Simulation summary

[PBE] BiSbFe2O6 (R3), lead substituting for iron (6-fold site), 1 out of 8: lattice parameter a = 5.718 Å, unit-cell parameter c = 14.69 Å, doped-site bond distance d_avg, averaged over the 6 nearest neighbours = 2.340 Å, per-atom volume change ΔV/V0 = 8.008 %
[PBEsol] face-centered cubic Au: lattice parameter a = 4.080 Å; vs measured: a = 4.08 Å (fcc)
[PBEsol] Be2TaVB2 (P-6m2): lattice parameter a = 3.204 Å, unit-cell parameter c = 6.150 Å
[PBEsol] InAlPSb (Cm), mercury substituting for indium, ε_biaxial = +2.25%, strain plane (11-20) in the ordered-cell basis, Hg doping level 25%: lattice parameter a = 7.523 Å, b-axis lattice constant = 4.122 Å, unit-cell parameter c = 7.124 Å, doped-site bond distance d_avg, averaged over the 4 nearest neighbours = 2.631 Å, per-atom volume change ΔV/V0 = -1.537 %
[PBEsol] beta-Si3N4, carbon substituting for nitrogen (site 1 of 2), 1 out of 24: lattice parameter a = 7.668 Å, unit-cell parameter c = 2.905 Å, doped-site bond distance d_avg, averaged over the 3 nearest neighbours = 1.809 Å, per-atom volume change ΔV/V0 = 0.949 %
[PBEsol] Sr2CN2Cl2 (C2/m), sulfur substituting for nitrogen, 12.5% S-doped: lattice parameter a = 9.648 Å, b-axis lattice constant = 4.296 Å, unit-cell parameter c = 7.315 Å, mean dopant–nearest-neighbour distance = 1.721 Å, per-atom volume change ΔV/V0 = 3.627 %
[PBE] In3AlAs4 (Pmm2): lattice parameter a = 4.286 Å, b-axis lattice constant = 8.595 Å, unit-cell parameter c = 6.071 Å, density = 4.983 g/cc, nearest-neighbor distance averaged over all atoms = 2.581 Å, average distance from As to its 4 nearest neighbors = 2.630 Å
[r2SCAN+rVV10] Sn2SSe (Pmn2_1): lattice parameter a = 4.038 Å, b-axis lattice constant = 11.38 Å, unit-cell parameter c = 4.527 Å